{"formula": "trigonal Sn₂PtS₅Se", "sg": "P3m1", "case": "uniaxial strain ε = +0.5% along [0001]", "xc": "PBE+D3(BJ)", "cell length a [Å]": 3.658, "c lattice constant [Å]": 16.51, "theoretical density [g/cc]": 5.833, "mean distance to the closest neighbouring atom [Å]": 2.535, "d_min(Sn–first shell) [Å]": 2.577, "largest Sn–ligand distance in the first coordination shell [Å]": 2.675}
{"formula": "TlCoW2O8", "sg": "P1", "xc": "PBE+U", "cell length a [Å]": 5.768, "cell length b [Å]": 5.779, "c lattice constant [Å]": 7.605}
{"formula": "monoclinic Pd₂GeSi", "sg": "P2₁", "case": "under biaxial strain of +1.6% in the (001) plane", "xc": "DFT-PBEsol", "cell length a [Å]": 5.031, "cell length b [Å]": 4.781, "c lattice constant [Å]": 4.991, "theoretical density [g/cc]": 8.732, "mean distance to the closest neighbouring atom [Å]": 2.501, "d_min(Ge–first shell) [Å]": 2.622}
{"formula": "Ta2NbSi6", "sg": "C222", "case": "+1% biaxial strain in the (001) plane", "xc": "DFT-PBEsol", "cell length a [Å]": 4.813, "cell length b [Å]": 8.338, "c lattice constant [Å]": 6.538, "theoretical density [g/cc]": 7.890, "mean distance to the closest neighbouring atom [Å]": 2.567, "d_min(Nb–first shell) [Å]": 2.598}